Computed values

We ran r2SCAN+rVV10 on a film of orthorhombic PtSi(011) on tetragonal BaAl2Te4(100) (remark: this method failed a lab check: work of separation) and found that its work of separation is 0.502 J/m².
When the trigonal Ti2O(0001)/trigonal AgScSe2(0001) interface is calculated with r2SCAN+rVV10 with HSE06 band edges (remark: this method failed a lab check: a barrier's change between two metals on one substrate), the electron barrier is 0.195 eV and the hole barrier is 1.16 eV.
We ran r2SCAN+rVV10 on a film of 1T'-MoTe2(001) on hexagonal AlN(0001)A (remark: this method failed a lab check: work of separation) and found that its work of separation is 1.06 J/m².
When the hexagonal NbSi2(10-10)/orthorhombic CaBr2(110) interface is calculated with r2SCAN+rVV10 with HSE06 band edges (remark: this method failed a lab check: a barrier's change between two metals on one substrate), the electron barrier is 1.96 eV and the hole barrier is 3.93 eV.
When the interface between PtGa2 and ZnTe(001) is calculated with r2SCAN with HSE06 band edges (remark: this method failed a lab check: a barrier's change between two contacts on one III–V crystal; this method failed a lab check: a barrier's change between two nitrides or other such compounds on Si or Ge), the electron barrier is 1.28 eV and the hole barrier is 0.680 eV.
When barium trisulfide (BaS3) in P-421m is calculated with derived from HSE06 and from an estimate of the branch point (r2SCAN), the shifted height of the branch point above the valence-band top is 0.967 eV.
When the anti-Ruddlesden–Popper Ca4Bi2O(001)/trigonal ZrSe2(0001) heterointerface is calculated with r2SCAN+rVV10 with HSE06 band edges, the valence offset (film less substrate) is 1.22 eV and the conduction offset (film less substrate) is 1.30 eV.
We ran r2SCAN+rVV10 on Cmce KO(110) on Fd-3m Si(110) and found that its work of separation is 1.26 J/m², its shortest distance across is 1.74 Å and its interface dipole is -4.07 eV.
When a film of bcc Nb(110) on hexagonal BaAgSb(10-10) is calculated with r2SCAN+rVV10, the shortest distance across is 2.81 Å and the interface dipole is 1.29 eV.
When a film of HfO2(011) (Pbca) on rhombohedral InF3(01-12) is calculated with r2SCAN+rVV10, the work of separation is 1.41 J/m², the shortest distance across is 2.07 Å and the interface dipole is -0.556 eV.
When P-3m1 La2O3(0001) on I-42d CuInSe2(101) is calculated with r2SCAN+rVV10, the work of separation is 0.981 J/m², the shortest distance across is 2.04 Å and the interface dipole is -1.29 eV.
We ran r2SCAN+rVV10 on Pm-3m Pd3Sn(100) on Pmna PdP2O6(210) and found that its shortest distance across is 2.31 Å and its interface dipole is -2.37 eV.